Simulation summary

* gas-phase ligand metathesis Hf(N(CH$_{3}$)$_{2}$)4 + SiCl$_{4}$ ⟶ Hf(N(CH$_{3}$)$_{2}$)3Cl + SiCl$_{3}$N(CH$_{3}$)$_{2}$: ωB97X-D3(BJ) newly formed Hf–Cl bond distance in product 1 2.41 angstrom, MBO(Hf–Cl) for the new bond in the first product 1.01, Hirshfeld stockholder charge on the first product's hafnium atom 0.65 e, length of the newly formed Si–N bond in the second product 1.68 angstrom, Mayer bond index for the Si-N bond formed in the second product 1.27, Hirshfeld atomic charge of Si in the second reaction product 0.38 e
* insertion HfCl$_{4}$(g) + SiHCl(g) → Hf(SiHCl$_{2}$)Cl$_{3}$(g): ωB97X-D3(BJ) reacting Hf-Cl bond length in reactant 1 2.31 angstrom, Hf-Cl Mayer BO (reacting bond, reactant 1) 1.17, Hirshfeld charge of Hf in the first reactant 0.66 e